* VCu₃S₃Se (R3m), uniaxial strain ε = +0.75% along [11-20]: r2SCAN lowest optical phonon at the zone centre (negative if imaginary) 87.45 cm⁻¹, mean electronic relative permittivity 7.053, long-wavelength refractive index (mean over directions) 2.656
* AlGaN₂ (R3m): r2SCAN lowest optical phonon at the zone centre (negative if imaginary) 186.5 cm⁻¹, mean lattice thermal conductivity at 300 K 155.3 W/(m K), lattice thermal conductivity across the c axis at 300 K 174.1 W/(m K), lattice thermal conductivity along the c axis at 300 K 117.6 W/(m K), mean lattice thermal conductivity at 300 K with a single isotope of each element 168.7 W/(m K)
* CaGe₃S₄ (Pm), ε_biax = +2.4% in the (010) plane: r²SCAN+rVV10 (remark: doubtful: this method may have relaxed the cell to another structure than the given one) lowest optical phonon at the zone centre (negative if imaginary) 42.11 cm⁻¹
* MgCdSe₂ (Pmc2₁): r2SCAN lowest optical phonon at the zone centre (negative if imaginary) 36.24 cm⁻¹
* chalcopyrite MgSiP2 (I-42d), +1% uniaxial strain along [110]: PBEsol lowest optical phonon at the zone centre (negative if imaginary) 115.5 cm⁻¹
* AlGa₂BSb₄ (P3m1): HSE06 lowest optical phonon at the zone centre (negative if imaginary) 40.33 cm⁻¹
* Au₂PtTi (Cmcm): EAM (force field) lowest optical phonon at the zone centre (negative if imaginary) 47.47 cm⁻¹
* Na3TaSSe3 (R3m), on the lattice of Ag3TaSSe3: r2SCAN lowest optical phonon at the zone centre (negative if imaginary) -79.66 cm⁻¹, mean electronic relative permittivity 3.161, long-wavelength refractive index (mean over directions) 1.778, birefringence (extraordinary less ordinary index) -0.045